Compound	Case	Theory	Remark	Shortest Ta-N distance from the solute [Å]	Shortest Ta-Ir distance from the solute [Å]	Bader charge of the Ta solute [e]	Hirshfeld magnetic moment of the Ta solute [μB]	Voronoi volume of the Ta solute [Å³]
tantalum at the coincidence-lattice interface of iridium (111) with the nitrogen-terminated (111) face of TiN	most stable site, one solute atom per 1.02 nm², matched at 16:13 surface cells, rotated by 13.9°, TiN strained by 0.8% and 0.8%	DFT-r2SCAN	an idealized interface, with no sites tried inside the TiN	2.10	2.62	2.02	0.00	13.5